HSE06 run on 4H-silicon carbide, Hg-for-Si substitution, 4H polytype, charge +1, spin 3/2, on the hexagonal site of Si, about C3v symmetry, nucleus: Si with 4 C at 1.86 to 1.89 Å, 1.86 Å from the atom with the most spin, mean of 6 alike (remark: the isotropic part lacks core polarization) finished: smallest-magnitude principal value of the ²⁹Si hyperfine tensor = 6.76 MHz, ²⁹Si A-tensor principal component of second-largest magnitude = 7.72 MHz, ²⁹Si principal hyperfine coupling constant of largest magnitude = 7.89 MHz
HSE06 run on diamond cubic silicon, defect pair of In on a lattice site and a Cr interstitial, charge +1, spin 2, about Cs symmetry, nucleus: Si with 4 Si at 2.33 to 2.36 Å, 4.89 Å from the atom with the most spin (remark: the isotropic part lacks core polarization) finished: smallest-magnitude principal value of the ²⁹Si hyperfine tensor = -6.23 MHz, ²⁹Si A-tensor principal component of second-largest magnitude = -6.23 MHz, ²⁹Si principal hyperfine coupling constant of largest magnitude = -8.25 MHz
HSE06 run on zincblende Si0.5Ge0.5, Ag-for-Si substitution, an ordered alloy, charge -2, spin 1/2, about C1 symmetry, nucleus: Si with 4 Ge at 2.39 to 2.41 Å, 2.39 Å from the atom with the most spin (remark: the isotropic part lacks core polarization) finished: smallest-magnitude principal value of the ²⁹Si hyperfine tensor = -7.49 MHz, ²⁹Si A-tensor principal component of second-largest magnitude = -9.07 MHz, ²⁹Si principal hyperfine coupling constant of largest magnitude = -17.7 MHz
HSE06 run on beta-Si3N4 in P63/m, interstitial Rh, charge 0, spin 1/2, about C1 symmetry, nucleus: Si with 4 N at 1.73 to 1.75 Å, 3.18 Å from the atom with the most spin (remark: the isotropic part lacks core polarization) finished: smallest-magnitude principal value of the ²⁹Si hyperfine tensor = 1.18 MHz, ²⁹Si A-tensor principal component of second-largest magnitude = 2.35 MHz, ²⁹Si principal hyperfine coupling constant of largest magnitude = 2.52 MHz